Calculations on Al(Me-amd)(CH3) adsorbed on Al/Cu-terminated η2-CuAl(001) (axes b < c < a) (Me-amd: N,N'-dimethylacetamidinate) with rev-vdW-DF2 yield a longest C-N bond length in the adsorbate of 1.55 Å and a carbon–carbon bond length in the adsorbate of 1.52 Å. With rev-vdW-DF2, we obtain for Hf(N(CH3)2)4 adsorbed on Si-terminated HfSi(210) (axes b < c < a) a longest C-N bond length in the adsorbate of 1.49 Å.